Calculated properties

compound	symmetry	system	functional	remark	result
B-Nb2O5	-	Al incorporated on the Nb sublattice, 1-in-8 replacement	hybrid DFT (HSE06)	-	cell length a 12.67 Å; unit-cell edge length b 4.886 Å; cell parameter along the c axis 5.544 Å; average distance from the impurity site to the 6 nearest atoms 1.915 Å; relative change in volume per atom -0.967 %
TiTaNb2C3	#160	-	rMS-RPBEl	doubtful: it includes the strain energy of another functional's geometry	formation energy -0.6 eV per atom
Cs2K2CdP2	#166	-	DFT (r2SCAN)	-	directionally averaged hole effective mass (harmonic mean) 1.489 m_0; G_VRH 6.40 GPa; modulus of elasticity (Hill average) 16.89 GPa; C11 25.19 GPa; C12 9.40 GPa; C13 9.47 GPa
LiAlO2	I41/amd	neutral Al vacancy, 40-atom cell	B1WC	-	calculated width of the largest electronic gap close to EF 6.453 eV; calculated E_LUMO − E_HOMO 0.000 eV; total magnetic moment per cell 3 μ_B; largest atomic spin magnetic moment 0.620 μ_B
ScIn2N3	P3m1	(11-20) surface, 5.2 Å film	DFT-PBEsol	-	valence band maximum below the vacuum level 4.6 eV
Pt2B	#70	neutral Pt monovacancy, 24-atom simulation cell, B-rich chemical potentials	DFT (r2SCAN)	-	E_f 1.2 eV
Heusler Co2FeSi	-	Ru incorporated on the Co sublattice, 1-in-16 replacement	DFT (r2SCAN)	doubtful	total magnetic moment per cell 46.84 μ_B
HfPdSi	#62	-	PET-OMAD-S (machine-learned potential)	-	formation energy -1.0 eV per atom